First-principles data

1. wurtzite GaN [P63mc]: PET-OMAD-S+D3(BJ) (machine-learned potential) lowest optical phonon at the zone centre (negative if imaginary) 131.1 cm⁻¹
2. monoclinic Br<sub>3</sub>OPa [C2/m], +3.6% shear strain between [100] and [010]: CHGNet 0.3.0+D3(BJ) (machine-learned potential) (remark: without LO-TO splitting) top optical phonon 471 cm⁻¹
3. Bi<sub>5</sub>SbTe<sub>9</sub>, 2D slab: HSE06@PBE calculated smallest direct gap 1.567 eV
4. wurtzite InSb [P63mc], started as Cmc21: r2SCAN+SOC energy of formation -0.24 eV per atom [experiment: InSb (F-43m): formation enthalpy -7.44 kcal/mol (298 K)]